First-principles data

compound  space group  system  theory  result  experiment
trigonal AlNO4  P3_121  -  r2SCAN meta-GGA  lattice parameter a 4.421 angstrom; c 10.46 angstrom; density 2.953 g/cm3; average nearest-neighbor distance 1.437 angstrom; shortest O–X distance (X in the first shell) 1.367 angstrom; d_max from O to its first coordination shell 1.374 angstrom  -
ZnAl2O4 spinel  Fd-3m  +1.5% uniaxial strain along [111]  DFT (PBEsol)  lattice parameter a 8.136 angstrom; density 4.524 g/cm3; average nearest-neighbor distance 1.930 angstrom; shortest Al–X distance (X in the first shell) 1.921 angstrom; d_max from Al to its first coordination shell 1.932 angstrom; average Poisson strain -0.322 %  unstrained ZnAl2O4 (gahnite, Fd-3m): density 4.62 g/cm³; unstrained ZnAl2O4 (spinel, Fd-3m): a = 8.088 Å (298 K)
hexagonal ZrMoS4  P-6m2  -  PBE+D3(BJ)  lattice parameter a 3.335 angstrom; c 12.00 angstrom; density 4.531 g/cm3; average nearest-neighbor distance 2.483 angstrom  -
cubic Mo2Co  Fm-3m  at 3 GPa  DFT-LDA  lattice parameter a 5.611 angstrom; density 9.434 g/cm3; average nearest-neighbor distance 2.429 angstrom  -